First-principles data

crystal	case	theory	Born effective charge Z* of Y (average) [e]	Born effective charge Z* of Zr (average) [e]	Born effective charge Z* of Ta (average) [e]	Born effective charge Z* of O (average) [e]
Y/Ta co-substituted ZrO2 (monoclinic, P21/c) with cation fractions of 6.25% and 6.25%, respectively	clamped to the polar phase's (001) plane at +2% biaxial strain, in its own lowest orientation, one quasi-random Zr28Y2Ta2O64 cell	r²SCAN+rVV10	3.99	5.30	6.32	-2.64